Calculated properties

[r²SCAN0] tetragonal K2NiBr5 in No. 107, K(i) (q = 0) defect, calculated in a cell of 32 atoms: calculated widest gap near the Fermi level = 1.637 eV, calculated gap between filled and empty levels = 0.430 eV, net spin moment of the cell = 5 μB, largest spin moment on one atom = 1.621 μB
[r²SCAN] monoclinic MgSc5Se6 in No. 12, (010) facet, film 11.5 angstroms in thickness: work function = 3.04 eV
[HSE06] monoclinic rubidium dibromoiodate in No. 12: calculated band gap = 2.94 eV
[HSE06] cubic MgBe7C4 in No. 215: transverse speed of sound in a polycrystal = 7.813 km/s, elastic Debye temperature = 1311 K
[r²SCAN] tetragonal Ti4AuZn in No. 123, Nb(Ti) defect (next to 8 Ti and 4 Zn), substituted fraction x = 1/16: lattice constant a = 3.055 Å, lattice constant c = 10.63 Å, mean distance from the doped site to its 12 nearest neighbours = 2.902 Å, change in volume per atom = 0.248 %
[HSE06] trigonal ScAl5N6 in No. 157: lattice constant a = 5.513 Å, lattice constant c = 4.988 Å, density = 3.338 g/cm³, mean distance to the nearest neighbour = 1.898 Å, shortest distance between two atoms = 1.863 Å
[HSE06] PdIn in C2/m, neutral Pd-on-In antisite (next to 5 In and 6 Pd), 30-atom cell: density of states within about 0.4 eV of the Fermi level = 0.326 states/eV per atom
[sX-LDA] Ca2MgO3 in P-3m1, (11-20) surface, 8.1 Å film: calculated band gap = 3.20 eV
[PBEsol] B4PAsSb2 in Pmm2, Te substituting for As, 1 in 8 (remark: doubtful): substitution energy = 1.63 eV
[PBEsol] Y3PtZn2 in P-3m1, neutral Y vacancy (8-fold site), 36-atom cell: density of states within about 0.4 eV of the Fermi level = 0.653 states/eV per atom
[vdW-DF-cx] orthorhombic IrRuRh4Ni2Al8 in No. 44 (remark: doubtful: it includes the strain energy of another functional's geometry): formation energy = -0.88 eV/atom
[r²SCAN] monoclinic Rb2Te5 in No. 12, (001) facet, film 10.2 angstroms in thickness: surface energy = 0.17 J/m2